DFT results

When C adatom on Al/Rh-terminated RhAl(110) is calculated with rev-vdW-DF2, the shortest C-Al distance (adsorbate C, surface Al) is 1.91 Å and the shortest C-Rh distance (adsorbate C, surface Rh) is 2.10 Å.
We ran r2SCAN on r2SCAN+rVV10 geometries on an F atom (in C2F3O2; bonded to C; one of 3 alike) of the adsorbed product of the step OH* + CF3COOH → O2CCF3* + H2O on hydroxylated (-111) surface of monoclinic HfO2 with 2.3 terminal and 2.3 bridging OH groups per nm² (θ = 0.76 nm⁻²) (remark: the product may have lower forms) and found that its atoms-in-molecules (AIM) charge on F in the ground state is -0.67 e, its Bader charge on F in the core-hole state, including the charge of the hole is 0.07 e and its Bader electrons gained by the adsorbate upon core-hole creation (overestimates the charge transfer) is 0.11.
We ran ωB97M-V/SMD//B3LYP-D4 with no outer waters on the aqueous [Co(NO3)(H2O)5]⁺ ion (octahedral, quartet, ligand bound by 1 O; ligand, in any protonation state: nitrate) and found that its HOMO energy level (E_HOMO) is -10.348 eV, its E_LUMO (possibly a diffuse state) is 0.422 eV, its continuum solvation energy is -426.8 kJ/mol and its μ (center-of-mass origin) is 20.83 D.
When a Zn interstitial defect (Zn_i) in wurtzite gallium mononitride (at the chemical-potential limit giving the lowest formation energy, Δμ(Zn) = 0 eV (elemental reference)) is calculated with r2SCAN with HSE06 band edges (remark: a lower state may be missing; not checked against measurements), the formation energy at the VBM for charge state +2 is 1.00 eV, the formation energy at the VBM for charge state 0 is 7.16 eV and the defect formation energy at mid-gap is 4.21 eV.